DFT results

monoclinic Ag3Sc2AlO6 (C2/m, no. 12); DFT-LDA; mixing enthalpy with respect to R-3m AgAlO2 and R-3m AgScO2 25.55 meV atom⁻¹